Computed values

| Formula | Functional | Remark | Result |
|---|---|---|---|
| F-43m AlAs(110) on F-43m BeTe(110) | HSE | this method missed its lab check | conduction band discontinuity ΔEc (positive if higher in AlAs) -0.70 eV |
| Pnma Ni2Si(001)/P63/mmc TaS2(0001) | r2SCAN+rVV10 | - | ideal work of separation (W_sep) 1.58 J/m^2; minimum atom–atom distance between film and substrate 2.10 Å; work function difference (Ni2Si minus TaS2) -1.37 eV |